DFT results

According to PET-OMat-S (machine-learned potential), HfNbInAl intermetallic (P4mm) has an incompressibility of 120 GPa.
According to DFT (LDA), MgYScAl intermetallic (F-43m) has an incompressibility of 66 GPa.